- an O vacancy with added F near the interface of amorphous Al2O3 on amorphous InGaZnO4, 6.6 Å into the amorphous InGaZnO4 from interface 2: HSE06 (remark: one site in one model; a lower structure may be missing; not checked against measurements) F binding energy relative to interstitial F 6.3 Å into a-InGaZnO4, positive if bound, EF at the VBM of a-InGaZnO4 1.46 eV